DFT results

compound & space group & method & remark & formation energy per atom [eV atom⁻¹] & experimental value \\
\hline
Al$_2$PbSrO$_6$ & Fm-3m, cubic & HSE06 & - & -2.13 & - \\
tetragonal Fe$_{4}$Al$_{3}$ & I4/mmm & PBEsol & - & -0.22 & - \\
orthorhombic PbSn$_{3}$Te$_{4}$ & Cmmm & PET-OMAD-S (machine-learned potential) & - & -0.31 & - \\
trigonal BaMgIn$_{3}$Ga & P3m1 & r2SCAN & - & -0.35 & - \\
tetragonal HoTiGe & P4/nmm & SCAN+rVV10 & doubtful: it includes the strain energy of another functional's geometry & -0.87 & - \\
monoclinic ordered ZrI$_{2}$Br$_{0.25}$Cl$_{0.75}$ & Cm & rev-vdW-DF2 & - & -1.48 & - \\
monoclinic ordered SrCuSi$_{0.75}$Ge$_{1.25}$ & Cm & HSE06 & doubtful: it includes the strain energy of another functional's geometry & -0.37 & - \\
Ti3MnO8 & Cm & r2SCAN+rVV10 & - & -3.01 & - \\
trigonal Ba$_{3}$Sn$_{8}$Bi & P3m1 & r2SCAN+SOC & - & -0.42 & - \\
orthorhombic UBN & Cmcm & PBEsol+SOC & doubtful: it includes the strain energy of another functional's geometry & -1.18 & - \\
Pb2OF2 & P42/nmc & HSE06 & - & -1.87 & - \\
tetragonal MgLa$_{3}$Al$_{2}$ & P4/mmm & PET-MAD-S 1.6 (machine-learned potential) & - & -0.29 & - \\
monoclinic ZnAs$_{2}$ & P2$_{1}$/c & r2SCAN+rVV10+SOC & doubtful: it includes the strain energy of another functional's geometry & -0.19 & formation enthalpy = -10 kcal/mol (298 K) \\
monoclinic Hf$_{2}$TaS$_{5}$Te & Cm & r2SCAN+D3(BJ)+SOC & doubtful: it includes the strain energy of another functional's geometry & -1.49 & - \\
orthorhombic PdNiTe & Pnma & PET-OMat-S (machine-learned potential) & - & -0.25 & - \\
tetragonal CuHg$_{2}$GaS$_{4}$ & I-4 & PBEsol & - & -0.41 & - \\
tetragonal SrCa$_{4}$Mg & P4/mmm & r2SCAN & - & -0.02 & - \\
monoclinic La$_{2}$YScO$_{6}$ & P2$_{1}$/c & MACE-MPA-0 (machine-learned potential) & - & -3.65 & - \\
MgLa2P2 & P4/mbm & HSE06 & doubtful: it includes the strain energy of another functional's geometry & -1.33 & - \\
monoclinic V$_{2}$FeS$_{4}$ & C2/m & PBEsol & - & -0.96 & - \\
tetragonal CuAlSe$_{2}$ & P4$_{2}$/m & r2SCAN+D3(BJ) & - & -0.58 & - \\
LiMg2Ni3H9 & P-3m1 & PBEsol & - & -0.30 & - \\
monoclinic Sb$_{2}$Si$_{2}$O$_{7}$ & C2/m & SevenNet-0+D3(BJ) (machine-learned potential) & doubtful: it relaxed to a cell whose proportions differ from the given one's by over 8% & -2.12 & - \\
HfZr3Mo4Si4 & Pm & SCAN+rVV10 & doubtful: it includes the strain energy of another functional's geometry & -0.74 & - \\